First-principles data

crystal & system & theory & remark & result \\
\hline
amorphous oxide with a metal composition of In:Ga:Zn = 1:3:2 & O atom (bonded to 2 In and 1 Ga at 1.81 to 2.24 Å), defect-free, quenched sample 4 & r²SCAN & such values missed their lab check; a learned potential made the glass & nuclear quadrupole coupling constant C_Q of ¹⁷O 4.55 MHz; quadrupolar asymmetry 0.54 \\
gaseous Rh(Me-amd)(CO)2⁺ & doublet, cation of: dicarbonyl(N,N'-dimethylacetamidinato)rhodium & ωB97X-D3(BJ) & - & ZPE 4.026 eV \\
0.25 ML O(fcc)/Ir(111)-(2×2) & Cl atom (in Cl2Si; bonded to Si, and to Ir of the surface) of reacted SiHCl3 (split into Cl2Si (on Ir and O), H (on O) and Cl (on Ir)), coverage 0.98 per nm² & r2SCAN ΔSCF on r2SCAN+rVV10 geometries & not checked against measurements; other products may be lower & Cl 2p3/2 core-level shift (CLS) from Cl bound to Si in gas-phase SiHCl$_{3}$ after conversion to the vacuum scale by adding the adsorbate-free surface's work function -1.97 eV; initial-state part of BE(Cl 2p3/2) + Φ(adsorbate-free surface) − BE(2p3/2 of Si-bonded Cl in SiHCl$_{3}$ gas) 1.06 eV; Cl 2p3/2 final-state shift (screening part only) vs. Si-bonded Cl in SiHCl$_{3}$(g), after adding the adsorbate-free surface work function -3.03 eV \\
HfO$_{2}$ (monoclinic, (010) orientation) between TiN(001) electrode layers & Hf atom (bonded to 5 O at 2.06 to 2.28 Å, 1 F at 2.10 Å and 1 N at 2.45 Å; bonded to the added F; 2.6 Å into the monoclinic HfO2(010) from the electrode's outer plane) at F on O's site (2.1 Å into the monoclinic HfO2(010) from the electrode's outer plane) in a stack & LAK ΔSCF on r2SCAN geometries & atoms' shifts narrowly missed their lab check; one small model of the interface; the stack has a lower, rebuilt form; includes a wider rearrangement of the stack; atoms move off their sites; without the defect, a final state screened by an electron from the metal, up to 1 eV under the poorly screened one; a final state screened by an electron from the metal, up to 1 eV under the poorly screened one; the frozen core made Hf's shifts 21% too large in test molecules & Hf 4f binding energy shift with respect to the same atom without the defect 0.39 eV \\
product complex of the gas-phase protolysis IrCp(CO)2 + HI → IrI(CO)2 + CpH & singlet & PW6B95-D3(BJ)//ωB97X-D3(BJ) & not checked against measurements & H(298 K) − ΣH(free reactants, 298 K) -49.0 kJ/mol \\
bare m-HfO$_{2}$(001) surface & ordered monolayer of the sulfonic acid C8H18O3S (R-SO3H → RSO3* + H*, R = octyl, H* on a surface anion), 2.53 molecules per nm², 2 per cell & rev-vdW-DF2 & this kind of calculation missed its lab check; such tilts were far too large; includes a rearrangement of the surface & average inclination of the tails to the substrate normal 62.5 ° \\
bare Ge(100) p(2×2) surface with tilted dimers & surface Ge atom (bonded to 3 Ge, and to As of the adsorbate; 0.4 Å below the adsorbate-free surface's top heavy atom) beside reacted AsH3 (split into AsH2 (on Ge) and H (on Ge)), coverage 0.78 per nm² & r2SCAN+rVV10 & other products may be lower & smallest bonded Ge–Ge distance 2.46 Å; longest Ge-Ge bond distance 2.59 Å; surface–adsorbate Ge–As bond length 2.46 Å \\
methylated amorphous SiO$_{2}$ as a model for SiOCH, with 2.8 Si–CH$_{3}$ nm⁻² and 1.4 OH nm⁻² & reaction Ru(tmm)(CO)3 → Ru(tmm)(CO)2* + CO (Ru(tmm)(CO)3 = tricarbonyl(trimethylenemethane)ruthenium) at a full inhibitor layer of butyl(dimethylamino)dimethylsilane (bound by SiMe2(nBu)(NMe2) + H* → SiC6H15* + C2H7N; 0.7 per nm²), 1.45 nm² cell, gas at 10 Pa & transition-state theory on HSE06-D3(BJ)//r2SCAN+rVV10 & not checked against measurements; from a constrained structure, not a true saddle; one patch of a glass that a learned potential made; the slab may have a lower form; with estimated vibrations & Arrhenius activation energy E$_{a}$ with the adsorbed state as initial state, T = 250 °C 1.96 eV; decadic logarithm of the rate coefficient in s⁻¹ for reaction out of the adsorbed state at 250 °C -5.8; log10(k$_{rev}$/s⁻¹) at 250 °C 12.6; log10 of the reaction probability per impingement at T = 250 °C -18.7 \\
rhombohedral indium(II) selenide & Sn on the Se site, on the 3a site with 3 In neighbours at a mean 2.65 Å & DD-RSH-CAM & - & nearest-neighbor Sn-In distance (charge state 0) 2.75 Å; tin displacement from the lattice site in the 0 charge state 0.17 Å; nearest-neighbor Sn-In distance (charge state -1) 2.76 Å; tin displacement from the lattice site in the -1 charge state 0.43 Å; nearest-neighbor Sn-In distance (charge state -2) 2.78 Å; tin displacement from the lattice site in the -2 charge state 0.66 Å \\
gas-phase dissociation Hf(NH2)(NMe2)3 → Hf(NMe2)3 + NH2 & - & ωB97M-V//ωB97X-D3(BJ) & not checked against measurements & bond dissociation energy (BDE) at 0 K 4.68 eV \\
gaseous COF2 & name: carbonyl fluoride & ωB97M-V//ωB97X-D3(BJ) & not checked against measurements & adiabatic electron affinity (AEA) 0.01 eV; first VDE of the corresponding monoanion 2.00 eV \\
complexation of aqueous WO$_{2}$(OH)$_{2}$(H$_{2}$O)$_{2}$ by C$_{6}$H$_{6}$O$_{3}$ to form WO$_{2}$(C$_{6}$H$_{5}$O$_{3}$)(OH)(H$_{2}$O) plus 2 H$_{2}$O & ligand, in any protonation state: maltolate & LC-ωPBE-D3(BJ)/SMD//B3LYP-D4 with no outer waters & not checked against measurements, and ωB97M-V/SMD's mean absolute error on binding constants is 8.1 log units & logarithm of the equilibrium constant (log_10 K) at 25 °C 8.0 \\
near-interfacial V_O in model 2 of an amorphous SiO$_{2}$/InGaZnO$_{4}$ bilayer, both layers amorphous & 4.4 Å into the amorphous SiO2 from interface 1, at a site bonded to 2 Si & TASK & one site in one model; shallow levels aren't counted; a nearby site is lower; a lower state of another sort isn't counted & stable charge state at the a-InGaZnO$_{4}$ VBM 2 e; equilibrium charge state at E$_{F}$ = E$_{C}$ in a-InGaZnO$_{4}$ 0.00 e \\
substrate-free ZrO$_{2}$ film with a thickness of 5 cation layers, cut parallel to the (111) plane of the polar Pca21 crystal & polar axis c, with 1 × (O²⁻ added on the positive face and O²⁻ taken off on the negative face) per 46 Å² cell & r2SCAN+rVV10 & not checked against measurements & ratio of mid-film to bulk polar displacement along the bulk polar direction 185 %; magnitude of the in-plane cation off-centering relative to the anions at the slab center 0.430 Å; mid-slab polar offset of cations from anions in the direction of the positive surface 0.321 Å \\
amorphous In2O3 & In atom (bonded to 6 O; 3.25 Å from the defect) at interstitial H (charge -1; as H on metal; nearest metals In at 1.9 Å, In at 2.0 Å, In at 2.9 Å, In at 3.0 Å and In at 3.2 Å) & r²SCAN & such values missed their lab check, which had only other elements; a learned potential made the glass; usually not the lowest form at this charge & C_Q(¹¹⁵In) -296 MHz; quadrupolar asymmetry 0.80 \\
formation of C2* and adsorbed atomic carbon from CCC* on silicon-terminated PtSi(011) in the b < a < c cell setting & - & harmonic transition-state theory on RPBE//rev-vdW-DF2 & the barrier may be too low, as DFT didn't follow the whole path & log10 of the reverse rate coefficient in s⁻¹ per surface site at 300 °C, for unit coverages of the reacting species 4.2 \\
glassy InGaZnO$_{4}$ & O atom (bonded to 1 In, 1 Ga and 2 Zn; 3.73 Å from the defect) at an O vacancy holding one H (charge +1; as H on metal; the missing O was bonded to 2 In and 1 Zn; nearest metals In at 2.1 Å, In at 2.1 Å, Zn at 2.3 Å, Ga at 2.9 Å and Zn at 3.1 Å) & r²SCAN & such values missed their lab check; a learned potential made the glass; the structure isn't a minimum in HSE06 & nuclear quadrupole coupling constant C_Q of ¹⁷O 1.69 MHz; quadrupolar asymmetry 0.54 \\
ZnO (space group P63mc) with 2.08% Zr occupancy of the Zn sites (8.8×10²⁰ Zr atoms per cm³) & periodic array of neutral dopants, at the undoped r2SCAN lattice, no spin-orbit coupling & LAK on r2SCAN geometries & not checked against measurements & E$_{F}$ − E$_{C}$ (rigid-band approximation, undoped host at the same electron concentration) 1.437 eV; DOS(E$_{F}$) of the pristine host under equivalent rigid-band electron doping 2.6e+21 per eV per cm³ \\
MoCp(CO) adsorbed on Mo(111) & - & rev-vdW-DF2 & this method missed its lab check & formation energy relative to Mo(s), CH$_{4}$(g), H$_{2}$O(g) and H$_{2}$(g) 4.60 eV \\
gaseous ZnMe(GeH3) & name: (germyl)(methyl)zinc & ωB97M-V//ωB97X-D3(BJ) & not checked against measurements & ionisation energy (vertical) 9.12 eV; adiabatic IE 8.59 eV; adiabatic electron affinity (AEA) 0.01 eV; first VDE of the corresponding monoanion 0.75 eV \\
an O vacancy near the interface of amorphous HfO2 on amorphous InGa3Zn2O8 & 3.0 Å into the amorphous HfO2 from interface 2, at a site bonded to 3 Hf & HSE & one site in one model; one charge is only metastable; not converged with the cell's size; a lower structure may be missing; this method missed its lab check; includes rebonding & mass-weighted displacement ΔQ between charge states +2 and 0 20.9 amu^½ Å \\
InAs (F-43m) with C on 1.56% of the As sites (2.8×10²⁰ cm⁻³) & periodic array of neutral dopants, at the undoped r2SCAN+rVV10 lattice, no spin-orbit coupling & TASK on r2SCAN geometries & not checked against measurements & distance of E$_{F}$ below the VB edge 0.115 eV; depth of E$_{F}$ below the CB edge 0.733 eV \\
H atom elimination from BH$_{2}$(OH) upon gas-phase electron capture to leave the BH(OH)⁻ anion & - & r2SCAN-D4//ωB97X-D3(BJ) & not checked against measurements & 0 K thermochemical limit for the reaction 4.31 eV \\
an isolated pair of neutral La and Au atoms & lowest electronic state found, head-on collision, by centre-of-mass energy & scalar-relativistic MP2 & not checked against measurements & distance of closest approach at 1 eV 1.997 Å; distance of closest approach at 3 eV 1.915 Å; distance of closest approach at 10 eV 1.746 Å; distance of closest approach at 30 eV 1.530 Å; distance of closest approach at 100 eV 1.267 Å; distance of closest approach at 300 eV 1.030 Å \\
amorphous Ga2O3 & Ga atom (bonded to 5 O; 2.88 Å from the defect) at interstitial H (charge +1; as a hydroxyl; nearest metals Ga at 2.2 Å, Ga at 2.3 Å, Ga at 2.6 Å, Ga at 2.9 Å and Ga at 2.9 Å) & HSE06 on r2SCAN geometries & such values missed their lab check; a learned potential made the glass; includes a lasting rearrangement of the glass & gallium-71 quadrupolar coupling C_Q -18.5 MHz \\
amorphous Si3N4 with 4.3 NH2 and 4.3 NH per nm² & reaction N-H* + Ru(EtCp)(NC4H4) → N-Ru(EtCp)* + pyrrole (Ru(EtCp)(NC4H4) = (ethylcyclopentadienyl)(pyrrolyl)ruthenium) at a full inhibitor layer of acetylacetone (enol) (bound by Hacac + NH2* → C5H7O2* + NH3; 3.4 per nm²), less one molecule per cell,, 1.16 nm² cell & r2SCAN+rVV10 & one patch of a glass that a learned potential made; the slab has a lower form & smaller reactive H-N separation at the transition state 1.28 Å; longer reacting H-N distance at the transition state 1.34 Å; smaller reactive Ru-N separation at the transition state 2.23 Å; longer reacting Ru-N distance at the transition state 2.23 Å; shortest of 4 reacting Ru–C distances in the TS geometry 2.37 Å; reacting Ru-C distance at the transition state, longest of 4 3.60 Å \\
pristine Ru(0001) & reaction HfCp2Cl2 → C10H9Cl2Hf* + H* (by C-H scission; HfCp2Cl2 = dichlorobis(cyclopentadienyl)hafnium) at a full inhibitor layer of acetylacetone (enol) (bound by Hacac → C5H7O2* + ½ H2; 2.5 per nm²), 1.57 nm² cell, gas at 10 Pa & transition-state theory on optB88-vdW//r2SCAN+rVV10 & not checked against measurements; an unconfirmed saddle; the inhibitors move aside, over an unknown barrier; with estimated vibrations & decadic logarithm of the rate coefficient in s⁻¹ for reaction out of the adsorbed state at 250 °C -4.4 \\
amorphous In-Ga-Zn oxide (In:Ga:Zn = 1:1:2) & O atom (bonded to 1 In and 2 Zn; 3.13 Å from the defect) at interstitial H (charge -1; as H on metal; nearest metals Zn at 1.7 Å, Zn at 1.7 Å, Zn at 2.7 Å, In at 2.9 Å and Zn at 3.0 Å) & LAK on r2SCAN geometries & such values missed their lab check; a learned potential made the glass; usually not the lowest form at this charge & nuclear quadrupole coupling constant C_Q of ¹⁷O 4.54 MHz \\
anti-aligned bilayer PtS$_{2}$ under interlayer sliding (initial stacking AbC AcB, final stacking AbC BaC) & at -4% biaxial strain, sites lettered from the bottom, anions in capitals & optB86b-vdW & not checked against measurements; sensitive to the choice of valence shells & shear domain-wall energy per unit length in the FK model 0.769 eV/nm; tensile DW energy (FK model) 1.356 eV/nm; tensile domain wall width (Frenkel-Kontorova model) 5.49 nm \\
CH$_{2}$CCH$_{2}$* → CH$_{2}$CCH* + H* on Cu(111) & - & r2SCAN+rVV10//rev-vdW-DF2 & the same calculation in rev-vdW-DF2 missed its lab check & forward barrier E$_{a}$,fwd, referenced to the adsorbed reactant 1.02 eV; TS energy vs. gas-phase reactant 0.02 eV \\
Be–Cs pair (neutral atoms, isolated) & lowest electronic state found, relative to the separate atoms & scalar-relativistic PBE0 & not checked against measurements & interaction potential at an internuclear distance of 2.6 Å 0.470 eV; interaction potential at an internuclear distance of 2.8 Å 0.195 eV; interaction potential at an internuclear distance of 3 Å 0.050 eV; interaction potential at an internuclear distance of 3.25 Å -0.175 eV \\
amorphous gallium-zinc oxide (2:1 Ga:Zn) & O atom (bonded to 1 Ga and 2 Zn; 3.38 Å from the defect) at an O vacancy (charge +2; the missing O was bonded to 2 Ga and 1 Zn; nearest metals Zn at 2.6 Å, Ga at 2.9 Å, Ga at 3.0 Å, Ga at 3.1 Å and Ga at 3.2 Å) & r²SCAN & such values missed their lab check; a learned potential made the glass & nuclear quadrupole coupling constant C_Q of ¹⁷O 4.77 MHz; quadrupolar asymmetry 0.70 \\